Computed values

Crystal, Space group, Case, Theory, Remark, Result, measured
CaZn2Sb2, P-3m1, at 0.5 GPa, DFT (PBEsol), -, density of states N(E) averaged over approximately EF ± 0.2 eV 0.049 states/eV per atom, -
Zn3TlPAs2, "P-6m2, #187", -1% equibiaxial strain in (0001), DFT (PBEsol), -, density of states N(E) averaged over approximately EF ± 0.2 eV 0.373 states/eV per atom; strain energy per atom 2.063 meV atom⁻¹, -
ordered Ta0.5Nb0.5S1.5Se0.5, "P3m1, #156", +0.8% equibiaxial strain in (0001), optB88-vdW, -, density of states N(E) averaged over approximately EF ± 0.2 eV 0.861 states/eV per atom, -
Ti2TaPd3Si3, Amm2, -, DFT (PBE), -, density of states N(E) averaged over approximately EF ± 0.2 eV 0.491 states/eV per atom, -
Ta2W3, "Fmmm, #69", -, r2SCAN meta-GGA, -, density of states N(E) averaged over approximately EF ± 0.2 eV 0.561 states/eV per atom, -
TaNbTi2Si4, Pmmm, at 2.5 GPa, DFT (PBEsol), -, density of states N(E) averaged over approximately EF ± 0.2 eV 0.542 states/eV per atom, -
La2WS6, "R-3, #148", -, WC, doubtful, density of states N(E) averaged over approximately EF ± 0.2 eV 0.159 states/eV per atom, -
Mn3FeSi4, "R3, #146", shear strain of +4.5% between the [0001] and [11-20] directions, DFT (PBE), -, density of states N(E) averaged over approximately EF ± 0.2 eV 0.986 states/eV per atom, -
rock salt neodymium monotelluride, -, -, DFT (PBE), -, density of states N(E) averaged over approximately EF ± 0.2 eV 2.529 states/eV per atom; ⟨vF⟩ 0.971 10⁵ m/s; degree of spin polarisation around EF 89.17 %; highest spin magnetic moment among all atomic sites 3.289 μB, "ordered moment = 1.1 μB (cubic, for Nd, 4.2 K)"
Sr2CuO4, "I4/mmm, #139", "+3% [001] uniaxial strain, lateral dimensions fixed", DFT-LDA, doubtful, density of states N(E) averaged over approximately EF ± 0.2 eV 0.470 states/eV per atom, -
ordered Li2Sn0.5Si0.5As2, "Amm2, #38", constrained to the Li4SnSiP4 lattice, PBE+D3(BJ), -, density of states N(E) averaged over approximately EF ± 0.2 eV 0.205 states/eV per atom, -
KLaRu2O6, "I-42m, #121", -0.75% equibiaxial strain in (001), r2SCAN meta-GGA, -, "density of states N(E) averaged over approximately EF ± 0.2 eV 0.265 states/eV per atom; degree of spin polarisation around EF -90.83 %; highest spin magnetic moment among all atomic sites 1.401 μB; strain energy per atom 1.640 meV atom⁻¹; average in-plane normal stress (+ tensile, − compressive) -2.646 GPa", -